DFT results

near-interface V_N in a pseudomorphic Al$_{0.5}$Ga$_{0.5}$N/GaN(0001) heterostructure, interface 2 (N-polar (000$\bar{1}$) GaN vs Al$_{0.5}$Ga$_{0.5}$N), 1.5 Å into Al$_{0.5}$Ga$_{0.5}$N, NN: 2 Al + 2 Ga | hybrid DFT (HSE06) (remark: one site in one model; this method missed its lab check) | (+1/0) charge transition level above the VBM of Al$_{0.5}$Ga$_{0.5}$N 3.56 eV | distance below the Al$_{0.5}$Ga$_{0.5}$N CBM of the Fermi level at which charge states +1 and 0 have equal formation energy 0.58 eV